Computed values

| crystal | space group | theory | result |
|---|---|---|---|
| Bi(01-12)/1L-WSSe (Se side down) | - | r2SCAN+rVV10 | vertical separation dz at the interface 3.464 angstrom |
| V2Mn2SrO8 | I4_1cd, tetragonal | r²SCAN | critical temperature for antiferromagnetic order 70 K; mean-field critical temperature 268 K; paramagnetic Curie temperature θp -271 K; spin-wave bandwidth 27 meV; fastest spin-wave speed 8.5 km/s; slowest spin-wave velocity vsw 3.8 km/s |